{"compound": "K2SnP2", "space_group": "Ibam", "method": "optB88-vdW", "mass density [g/cm^3]": 2.75}
{"compound": "NdRh2BeB", "space_group": "F222", "method": "r2SCAN", "mass density [g/cm^3]": 7.88, "total DOS at the Fermi energy [per eV per atom]": 0.278}
{"compound": "Ca3Au3InAs2", "space_group": "P-62m", "method": "r2SCAN", "mass density [g/cm^3]": 8.28, "E_coh per atom [eV per atom]": 3.62, "total DOS at the Fermi energy [per eV per atom]": 0.212}
{"compound": "SiH2", "space_group": "Cmcm", "method": "r2SCAN+rVV10", "mass density [g/cm^3]": 1.29, "energy above the convex hull of competing phases [meV atom⁻¹]": 34, "E_coh per atom [eV per atom]": 3.13}
{"compound": "ScCuSi", "space_group": "P4/nmm", "method": "r2SCAN", "mass density [g/cm^3]": 4.75, "energy above the convex hull of competing phases [meV atom⁻¹]": 36, "E_coh per atom [eV per atom]": 4.86, "total DOS at the Fermi energy [per eV per atom]": 0.32, "experimental value": "ScCuSi (TiNiSi type, Pnma): density 4.81 g/cm³ (X-ray density, X-ray diffraction)"}
{"compound": "LiGe2N3", "space_group": "Cmc2_1", "method": "r2SCAN+rVV10", "mass density [g/cm^3]": 4.94, "energy above the convex hull of competing phases [meV atom⁻¹]": 39, "E_coh per atom [eV per atom]": 4.49}
{"compound": "MoB3", "space_group": "R-3m", "method": "r2SCAN", "mass density [g/cm^3]": 5.83, "energy above the convex hull of competing phases [meV atom⁻¹]": 2, "E_coh per atom [eV per atom]": 6.39, "total DOS at the Fermi energy [per eV per atom]": 0.11}
{"compound": "RbTaB2O6", "space_group": "Pmn2_1", "method": "r2SCAN", "mass density [g/cm^3]": 4.56, "energy above the convex hull of competing phases [meV atom⁻¹]": -8, "E_coh per atom [eV per atom]": 6.59}
{"compound": "LiTaSiO5", "space_group": "Cc", "method": "r2SCAN", "mass density [g/cm^3]": 5.13, "energy above the convex hull of competing phases [meV atom⁻¹]": 11, "E_coh per atom [eV per atom]": 6.53}
{"compound": "Zn2OF2", "space_group": "C2/c", "method": "rev-vdW-DF2", "mass density [g/cm^3]": 5.15, "energy above the convex hull of competing phases [meV atom⁻¹]": 72}
{"compound": "K2Sn(BO3)2", "space_group": "R-3m", "method": "r2SCAN", "mass density [g/cm^3]": 3.80, "energy above the convex hull of competing phases [meV atom⁻¹]": 5, "E_coh per atom [eV per atom]": 5.43}
{"compound": "ZrNbTlC", "space_group": "P-6m2", "method": "r2SCAN", "mass density [g/cm^3]": 9.70, "energy above the convex hull of competing phases [meV atom⁻¹]": 40, "E_coh per atom [eV per atom]": 6.01, "total DOS at the Fermi energy [per eV per atom]": 0.33}